At the LDA on r²SCAN geometries level, 1/3[21̄1̄0](0001) slip in SiC (carborundum) [P6₃mc, No. 186] (4H polytype, shuffle set, p = 10×10²⁰ cm⁻³) (remark: not checked against measurements) shows a γ_us (normal and lateral relaxation) of 3667 mJ/m².